Q: What does PBEsol give for a neutral Ti vacancy in Ti2NbSn in Fm-3m (32-atom cell, from the pure elements)?
A: The defect formation energy is 2.08 eV.

Task: estimate the LDA result for an ultrathin sheet of In5GaTeSe5 (remark: doubtful).
Answer: electron affinity 4.60 eV

Q: What does HSE06 give for a substitutional palladium impurity at the nickel site (Pd(Ni)) in ZrNiAuAl in P-6m2 (substitution level 1/8)?
A: The density of electronic states g(E) within roughly 0.4 eV on either side of the Fermi level is 0.335 states/eV per atom.

Task: estimate the r2SCAN+D4 result for SbAsSSe2 in Cm.
Answer: electron effective mass m* 0.20 m_e

Q: What does MS1 give for Ti2TaSi2(101) surface in P4/mbm (9.0-Å-thick slab)?
A: The electron work function is 3.81 eV.

Task: estimate the PBEsol result for the (001) surface of ZrVGe in I4/mmm (7.2 Å film).
Answer: electron work function 3.14 eV

Q: What does r2SCAN give for a neutral Ca vacancy (11-fold site) in Ca4Ni3Bi8 in P-4m2 (30-atom cell)?
A: The average outward movement of the atoms coordinating the defect site is -0.204 angstrom and the maximum host-atom displacement is 0.913 angstrom.

Task: estimate the HSE12s+SOC result for an ultrathin sheet of In5Ga3Te2Se6 in Cm (N = 2 layers) (remark: doubtful).
Answer: electron affinity 4.08 eV

Q: What does r2SCAN give for YbAuIn(10-10) surface in P-62m (6.7-Å-thick slab)?
A: The γ_surf is 1.06 J/m2.

Q: What does HISS give for a neutral copper antisite on the germanium site (Cu(Ge)) in Pt2Cu5Ge in Pbam (32-site supercell)?
A: The density of electronic states g(E) within roughly 0.4 eV on either side of the Fermi level is 0.212 states/eV per atom.

Task: estimate the SevenNet-0+D3(BJ) (machine-learned potential) result for Te substituting for I in BeZnI4 in C2 (1 in 24).
Answer: energy of substitution 1.57 eV

Task: estimate the SevenNet-l3i5 (machine-learned potential) result for a neutral Pt vacancy in Ca2RhPt3 in R-3m (24-atom cell, from the pure elements).
Answer: defect formation energy 2.16 eV

Task: estimate the r2SCAN result for RuIr2Cu2Al4(100) surface in I-4m2 (4.0-Å-thick slab).
Answer: electron affinity 4.37 eV

Q: What does r2SCAN give for Mn2Fe2PdNi3(110) surface in P4/mmm (5.6-Å-thick slab)?
A: The density of electronic states g(E) within roughly 0.2 eV on either side of the Fermi level is 0.576 states/eV per atom, the spin polarization near the Fermi level is -51.14 % and the maximum local spin moment is 4.084 μB.

Task: estimate the HSE06 result for Pd4Pt2AlIn in I4/mmm.
Answer: density of electronic states g(E) within roughly 0.4 eV on either side of the Fermi level 0.544 states/eV per atom, isotropic shear modulus μ (Hill approximation) 57.41 GPa, Young's modulus (Voigt–Reuss–Hill average) 156.2 GPa, E_mix (ref. Pd6AlIn and Pt6AlIn, both Fm-3m) 4.935 meV atom⁻¹, ν (Hill average) 0.360 and polycrystalline longitudinal sound velocity 4.500 km/s

Task: estimate the r2SCAN+rVV10 result for a neutral arsenic interstitial (As(i)) in In2Ga2AsSb3 in Pm (supercell size: 32 atoms, reference: pure elements) (remark: doubtful: it includes the strain energy of another functional's geometry).
Answer: defect formation energy 1.32 eV